Co-for-Ni substitution at the Σ5 (210)[001] symmetric tilt grain boundary in NiAl of CsCl type, one impurity atom per 0.73 nm²
functional: r²SCAN
remark: not checked against measurements
E_seg,min (from a substitutional site in bulk NiAl, negative if bound): 0.02 eV